| compound | symmetry | case | functional | remark | result |
|---|---|---|---|---|---|
| WFe$_3$Si$_2$ | P4/mmm | +1.5% strain along [100], no Poisson relaxation | r2SCAN | - | avg. NN distance r$_{NN}$ 2.395 angstrom; shortest bond length from Fe to its first coordination sphere 2.338 angstrom; largest Fe–ligand distance in the first coordination shell 2.758 angstrom |
| Li2MgCdBiSb | Pmm2 | +5.4% shear strain between [001] and [100] | HSE06 | - | avg. NN distance r$_{NN}$ 2.863 angstrom; shortest bond length from Bi to its first coordination sphere 2.859 angstrom; largest Bi–ligand distance in the first coordination shell 2.994 angstrom |
| LaReSi$_2$ | Cmcm | at the lattice parameters of LaMnSi$_2$ | r2SCAN | - | avg. NN distance r$_{NN}$ 2.571 angstrom; average nearest-neighbor distance at the 4-coordinate Re site 2.420 angstrom |
| ScAlSi2O7 | C2 | on the lattice of LuAlSi2O7 | r2SCAN | - | avg. NN distance r$_{NN}$ 1.700 angstrom; average nearest-neighbor distance at the 6-coordinate Sc site 2.192 angstrom |
| Y$_4$TeSe$_3$At$_4$ | Cm | - | r2SCAN+D3(BJ) | doubtful: two programs disagree under rVV10 | avg. NN distance r$_{NN}$ 2.989 angstrom; cell parameter a 23.09 angstrom; unit-cell edge length b 4.630 angstrom; cell length c 8.117 angstrom; average nearest-neighbor distance around Y (CN = 4) 2.899 angstrom |
| Ta$_2$NbAsB$_2$ | Amm2 | at the lattice parameters of Ta$_2$NbAsP$_2$ | r2SCAN | - | avg. NN distance r$_{NN}$ 2.452 angstrom; average nearest-neighbor distance at the 6-coordinate B site 2.501 angstrom |
| Pb$_2$Cd$_2$SSe$_3$ | Pm | [001], [010] shear strain component = +1.2% | HSE06 | - | avg. NN distance r$_{NN}$ 2.849 angstrom; shortest bond length from Se to its first coordination sphere 2.822 angstrom; largest Se–ligand distance in the first coordination shell 3.068 angstrom |
| K$_2$CaCl$_4$ | C2/m | +2% (010) biaxial strain, out-of-plane dimension fixed | r2SCAN | - | avg. NN distance r$_{NN}$ 2.882 angstrom; shortest bond length from K to its first coordination sphere 3.230 angstrom; largest K–ligand distance in the first coordination shell 3.671 angstrom |
| zinc-blende gallium nitride | F$\bar{4}$3m | +3% (110) biaxial strain, out-of-plane dimension fixed | r2SCAN | - | avg. NN distance r$_{NN}$ 1.980 angstrom; shortest bond length from Ga to its first coordination sphere 1.980 angstrom; largest Ga–ligand distance in the first coordination shell 2.001 angstrom |
| Ba2ZrPbO6 | Fm-3m | +1% uniaxial strain along [111], other dimensions held | r2SCAN | - | avg. NN distance r$_{NN}$ 2.279 angstrom; shortest bond length from Ba to its first coordination sphere 2.999 angstrom; largest Ba–ligand distance in the first coordination shell 3.021 angstrom |
| TaZrCGe | P$\bar{6}$m2 | at the lattice parameters of HfZrCGe | r2SCAN | - | avg. NN distance r$_{NN}$ 2.424 angstrom; average nearest-neighbor distance at the 3-coordinate Ta site 2.239 angstrom |
| RuCd$_2$ | P4/mmm | at the lattice parameters of RuIn$_2$ | r2SCAN | - | avg. NN distance r$_{NN}$ 2.739 angstrom; average nearest-neighbor distance at the 10-coordinate Cd site 2.993 angstrom |
| YBiO2S | P3m1 | on the lattice of LaBiO2S | PBEsol | - | avg. NN distance r$_{NN}$ 2.438 angstrom; average nearest-neighbor distance at the 4-coordinate Y site 2.345 angstrom |
| tau-MnAl | P4/mmm | -2.4% biaxial strain in the (110) plane, other dimensions held | r2SCAN | - | avg. NN distance r$_{NN}$ 2.586 angstrom; shortest bond length from Al to its first coordination sphere 2.586 angstrom; largest Al–ligand distance in the first coordination shell 2.682 angstrom |
| Sr$_2$Ga$_2$O$_5$ | C2/m | at the lattice parameters of Sr$_2$In$_2$O$_5$ | r2SCAN | - | avg. NN distance r$_{NN}$ 2.078 angstrom; average nearest-neighbor distance at the 6-coordinate Ga site 2.230 angstrom |
| CsRb$_2$At$_3$ | P$\bar{3}$m1 | +1% (0001) biaxial strain, out-of-plane dimension fixed | r2SCAN | - | avg. NN distance r$_{NN}$ 3.854 angstrom; shortest bond length from Cs to its first coordination sphere 3.974 angstrom; largest Cs–ligand distance in the first coordination shell 3.974 angstrom |
| chalcopyrite magnesium silicon phosphide | - | at the lattice parameters of CdSiP$_2$ | r2SCAN | - | avg. NN distance r$_{NN}$ 2.338 angstrom; average nearest-neighbor distance at the 4-coordinate Mg site 2.554 angstrom |
| GaAl$_2$N$_3$ | P$\bar{3}$m1 | [0001], [1$\bar{1}$00] shear strain component = +2.4% | r2SCAN | - | avg. NN distance r$_{NN}$ 2.019 angstrom; shortest bond length from Al to its first coordination sphere 2.010 angstrom; largest Al–ligand distance in the first coordination shell 2.048 angstrom |
| Ni2SnSb | R-3m | on the lattice of Au2SnSb | PBEsol | - | avg. NN distance r$_{NN}$ 2.688 angstrom; average nearest-neighbor distance at the 6-coordinate Ni site 2.643 angstrom |
| BaZnOSe | Cmcm | at the lattice parameters of BaZnOS | r2SCAN | - | avg. NN distance r$_{NN}$ 2.287 angstrom; average nearest-neighbor distance at the 2-coordinate Se site 2.375 angstrom |
| Ga$_6$PSb$_5$ | Pmm2 | at the lattice parameters of In$_6$PSb$_5$ | r2SCAN | - | avg. NN distance r$_{NN}$ 2.729 angstrom; average nearest-neighbor distance at the 4-coordinate Ga site 2.794 angstrom |
| Zn2GeO4 | Imma | on the lattice of Zn2ZrO4 | HSE06 | - | avg. NN distance r$_{NN}$ 1.987 angstrom; average nearest-neighbor distance at the 6-coordinate Ge site 1.990 angstrom |
| Fe$_2$Sb$_2$O$_7$ | C2/m | at the lattice parameters of Fe$_2$As$_2$O$_7$ | PBEsol | doubtful | avg. NN distance r$_{NN}$ 1.901 angstrom; average nearest-neighbor distance at the 4-coordinate Sb site 1.898 angstrom |
| iron dioxide (FeO$_2$) | P4$_2$nm | +1.6% strain along [100], no Poisson relaxation | PBEsol | - | avg. NN distance r$_{NN}$ 1.834 angstrom; shortest bond length from O to its first coordination sphere 1.834 angstrom; largest O–ligand distance in the first coordination shell 1.877 angstrom |